{"compound": "magnesium–germanium neutral-atom pair in isolation", "system": "lowest-lying state found, taken as positive with the positive pole at Ge", "method": "scalar-relativistic r²SCAN", "electric dipole moment at an internuclear distance of 0.2 Å [D]": -0.07, "electric dipole moment at an internuclear distance of 0.25 Å [D]": -5.27, "electric dipole moment at an internuclear distance of 0.3 Å [D]": -4.10, "electric dipole moment at an internuclear distance of 0.35 Å [D]": -1.67, "electric dipole moment at an internuclear distance of 0.4 Å [D]": 0.40, "electric dipole moment at an internuclear distance of 0.45 Å [D]": 1.20}
{"compound": "gaseous Zr(NMe2)3(dmae)", "system": "dmae: 2-dimethylaminoethoxo", "method": "PBE0-D3(BJ)", "dipole moment of the molecule, μ [D]": 3.61, "HOMO energy, E_HOMO [eV]": -5.24, "computed HOMO-LUMO energy gap [eV]": 4.89, "E_ZPE [kJ/mol]": 1020.3, "standard-state entropy at 298 K [J/(mol K)]": 664, "harmonic wavenumber of the strongest infrared band [cm-1]": 2947}
{"compound": "gaseous SnO", "system": "name: tin monoxide", "method": "ωB97M-V without VV10//ωB97X-D3(BJ)", "permanent dipole moment (PDM) [D]": 4.50}
{"compound": "gaseous SiCl2(NH3)", "system": "name: amminedichlorosilicon", "method": "ωB97M-V without VV10//ωB97X-D3(BJ)", "permanent dipole moment (PDM) [D]": 5.48}
{"compound": "gaseous SiHMeCl", "system": "name: chlorohydrido(methyl)silicon", "method": "ωB97M-V without VV10//ωB97X-D3(BJ)", "permanent dipole moment (PDM) [D]": 1.83}
{"compound": "gaseous SiH(SiH3)2", "system": "name: hydridobis(silyl)silicon", "method": "ωB97M-V without VV10//ωB97X-D3(BJ)", "permanent dipole moment (PDM) [D]": 0.08}
{"compound": "gaseous RhCl4", "system": "name: rhodium tetrachloride", "method": "ωB97M-V without VV10//ωB97X-D3(BJ)", "permanent dipole moment (PDM) [D]": 0.37}
{"compound": "sodium–cobalt neutral-atom pair in isolation", "system": "lowest-lying state found, taken as positive with the positive pole at Co", "method": "scalar-relativistic r²SCAN", "electric dipole moment at an internuclear distance of 0.45 Å [D]": 1.20, "electric dipole moment at an internuclear distance of 0.5 Å [D]": 0.45, "electric dipole moment at an internuclear distance of 0.6 Å [D]": -0.76, "electric dipole moment at an internuclear distance of 0.7 Å [D]": -1.64, "electric dipole moment at an internuclear distance of 0.8 Å [D]": -2.39, "electric dipole moment at an internuclear distance of 0.9 Å [D]": -2.85}
{"compound": "oxygen–zinc neutral-atom pair in isolation", "system": "lowest-lying state found, taken as positive with the positive pole at Zn", "method": "scalar-relativistic r²SCAN", "electric dipole moment at an internuclear distance of 0.9 Å [D]": -0.20, "electric dipole moment at an internuclear distance of 1 Å [D]": 0.92, "electric dipole moment at an internuclear distance of 1.1 Å [D]": 2.02, "electric dipole moment at an internuclear distance of 1.2 Å [D]": 2.98, "electric dipole moment at an internuclear distance of 1.3 Å [D]": 3.75, "electric dipole moment at an internuclear distance of 1.4 Å [D]": 4.35}
{"compound": "gaseous SH", "system": "name: sulfanyl radical", "method": "ωB97M-V without VV10//ωB97X-D3(BJ)", "permanent dipole moment (PDM) [D]": 0.75}
{"compound": "gaseous B(NMe2)2(OH)", "method": "PBE0-D3(BJ)", "dipole moment of the molecule, μ [D]": 1.51, "HOMO energy, E_HOMO [eV]": -5.93, "computed HOMO-LUMO energy gap [eV]": 5.66, "E_ZPE [kJ/mol]": 487.8, "standard-state entropy at 298 K [J/(mol K)]": 413, "harmonic wavenumber of the strongest infrared band [cm-1]": 1576}
{"compound": "gaseous [Zn(NiPr2)2]2", "method": "PBE0-D3(BJ)", "dipole moment of the molecule, μ [D]": 0.37, "HOMO energy, E_HOMO [eV]": -5.00, "computed HOMO-LUMO energy gap [eV]": 4.75, "E_ZPE [kJ/mol]": 2050.7, "standard-state entropy at 298 K [J/(mol K)]": 982, "harmonic wavenumber of the strongest infrared band [cm-1]": 3125}
{"compound": "gaseous SiH2(thf)", "system": "thf: tetrahydrofuran", "method": "PBE0-D3(BJ)", "dipole moment of the molecule, μ [D]": 5.91, "HOMO energy, E_HOMO [eV]": -5.23, "computed HOMO-LUMO energy gap [eV]": 4.73, "E_ZPE [kJ/mol]": 352.5, "standard-state entropy at 298 K [J/(mol K)]": 357, "harmonic wavenumber of the strongest infrared band [cm-1]": 1960}
{"compound": "an isolated pair of neutral Ar and Nb atoms", "system": "lowest electronic state found, positive if the Nb end is positive", "method": "scalar-relativistic r²SCAN", "electric dipole moment at an internuclear distance of 1.2 Å [D]": 0.35, "electric dipole moment at an internuclear distance of 1.3 Å [D]": 0.30, "electric dipole moment at an internuclear distance of 1.4 Å [D]": 0.06, "electric dipole moment at an internuclear distance of 1.5 Å [D]": -0.27, "electric dipole moment at an internuclear distance of 1.6 Å [D]": -0.59, "electric dipole moment at an internuclear distance of 1.8 Å [D]": -1.08}
{"compound": "gaseous MoCl5(py)", "system": "py: pyridine", "method": "PBE0-D3(BJ)", "dipole moment of the molecule, μ [D]": 7.14, "HOMO energy, E_HOMO [eV]": -7.21, "computed HOMO-LUMO energy gap [eV]": 2.50, "E_ZPE [kJ/mol]": 258.7, "standard-state entropy at 298 K [J/(mol K)]": 512, "harmonic wavenumber of the strongest infrared band [cm-1]": 391}
{"compound": "gaseous HfH(CH3)2Cp", "method": "ωB97X-D3(BJ)", "electric dipole magnitude [D]": 1.84}
{"compound": "gaseous WO2Me2", "system": "name: dimethyldioxotungsten", "method": "ωB97M-V without VV10//ωB97X-D3(BJ)", "permanent dipole moment (PDM) [D]": 3.82}
{"compound": "gaseous RuCl2(CO)3", "method": "PBE0-D3(BJ)", "static dipole moment [D]": 4.67, "HOMO eigenvalue [eV]": -7.96, "computed HOMO–LUMO energy gap [eV]": 4.13, "ZPVE [kJ/mol]": 75.2, "Sm° (T = 298 K) [J/(mol K)]": 433}
{"compound": "fluorine–iridium neutral-atom pair in isolation", "system": "lowest-lying state found, taken as positive with the positive pole at Ir", "method": "scalar-relativistic r²SCAN", "electric dipole moment at an internuclear distance of 0.2 Å [D]": 0.82, "electric dipole moment at an internuclear distance of 0.25 Å [D]": 0.37, "electric dipole moment at an internuclear distance of 0.3 Å [D]": 1.37, "electric dipole moment at an internuclear distance of 0.35 Å [D]": 1.28, "electric dipole moment at an internuclear distance of 0.4 Å [D]": 0.97, "electric dipole moment at an internuclear distance of 0.45 Å [D]": 0.34}
{"compound": "gaseous AlH2Ph", "method": "PBE0-D3(BJ)", "dipole moment of the molecule, μ [D]": 1.06, "HOMO energy, E_HOMO [eV]": -7.41, "computed HOMO-LUMO energy gap [eV]": 5.74, "E_ZPE [kJ/mol]": 272.8, "standard-state entropy at 298 K [J/(mol K)]": 338, "harmonic wavenumber of the strongest infrared band [cm-1]": 1912}
{"compound": "gaseous SO(OH)", "system": "name: hydroxooxosulfur", "method": "ωB97M-V without VV10//ωB97X-D3(BJ)", "permanent dipole moment (PDM) [D]": 1.26}
{"compound": "gaseous Ni(CH2CHCH2)Cl", "method": "ωB97X-D3(BJ)", "electric dipole magnitude [D]": 5.33}
{"compound": "gaseous Al2(C6H12NO)2(Me)4 (C6H12NO has SMILES CC([O-])=NC(C)(C)C)", "system": "from the crystal with space group C2", "method": "rev-vdW-DF2", "magnitude of the molecular dipole [D]": 0.38, "lowest harmonic wavenumber [cm-1]": 13, "mean bond length ⟨d(Al–N)⟩ [Å]": 2.147, "mean bond length ⟨d(Al–O)⟩ [Å]": 1.994, "mean bond length ⟨d(Al–C)⟩ [Å]": 1.975}
{"compound": "silicon–rubidium neutral-atom pair in isolation", "system": "lowest-lying state found, taken as positive with the positive pole at Rb", "method": "scalar-relativistic r²SCAN", "electric dipole moment at an internuclear distance of 1.1 Å [D]": 4.57, "electric dipole moment at an internuclear distance of 1.2 Å [D]": 4.77, "electric dipole moment at an internuclear distance of 1.3 Å [D]": 5.09, "electric dipole moment at an internuclear distance of 1.4 Å [D]": 5.45, "electric dipole moment at an internuclear distance of 1.5 Å [D]": 5.79, "electric dipole moment at an internuclear distance of 1.6 Å [D]": 6.09}
{"compound": "gaseous IrF4", "method": "PBE0-D3(BJ)", "dipole moment of the molecule, μ [D]": 0.00, "HOMO energy, E_HOMO [eV]": -10.01, "computed HOMO-LUMO energy gap [eV]": 4.21, "E_ZPE [kJ/mol]": 23.8, "standard-state entropy at 298 K [J/(mol K)]": 332, "harmonic wavenumber of the strongest infrared band [cm-1]": 731}
{"compound": "gaseous SiH2(OSiMe3)", "system": "name: dihydrido(trimethylsiloxo)silicon", "method": "ωB97M-V without VV10//ωB97X-D3(BJ)", "permanent dipole moment (PDM) [D]": 1.27}
{"compound": "an isolated pair of neutral Ca and Xe atoms", "system": "lowest electronic state found, positive if the Xe end is positive", "method": "scalar-relativistic r²SCAN", "electric dipole moment at an internuclear distance of 2 Å [D]": 1.32, "electric dipole moment at an internuclear distance of 2.2 Å [D]": 2.56, "electric dipole moment at an internuclear distance of 2.4 Å [D]": 3.44, "electric dipole moment at an internuclear distance of 2.6 Å [D]": 3.90, "electric dipole moment at an internuclear distance of 2.8 Å [D]": 3.98, "electric dipole moment at an internuclear distance of 3 Å [D]": 3.75}
{"compound": "gaseous Co(acac)3", "system": "from the crystal with space group P21/c, 4 formula units per primitive cell", "method": "rev-vdW-DF2", "magnitude of the molecular dipole [D]": 0.01, "lowest harmonic wavenumber [cm-1]": 28, "mean bond length ⟨d(Co–O)⟩ [Å]": 1.885}
{"compound": "gaseous Mo(OC6H5)F5", "method": "ωB97X-D3(BJ)", "electric dipole magnitude [D]": 5.60}
{"compound": "gaseous BCl(OH)2", "system": "name: chlorodihydroxyborane", "method": "ωB97M-V without VV10//ωB97X-D3(BJ)", "permanent dipole moment (PDM) [D]": 1.04}
{"compound": "hydrogen–rhodium neutral-atom pair in isolation", "system": "lowest-lying state found, taken as positive with the positive pole at Rh", "method": "scalar-relativistic r²SCAN", "electric dipole moment at an internuclear distance of 0.25 Å [D]": -0.71, "electric dipole moment at an internuclear distance of 0.3 Å [D]": 0.43, "electric dipole moment at an internuclear distance of 0.35 Å [D]": 0.49, "electric dipole moment at an internuclear distance of 0.4 Å [D]": 0.54, "electric dipole moment at an internuclear distance of 0.45 Å [D]": 0.58, "electric dipole moment at an internuclear distance of 0.5 Å [D]": 0.61}
{"compound": "gaseous TiCl3(OMe)", "method": "PBE0-D3(BJ)", "dipole moment of the molecule, μ [D]": 3.69, "HOMO energy, E_HOMO [eV]": -9.08, "computed HOMO-LUMO energy gap [eV]": 6.19, "E_ZPE [kJ/mol]": 121.2, "standard-state entropy at 298 K [J/(mol K)]": 402, "harmonic wavenumber of the strongest infrared band [cm-1]": 1230}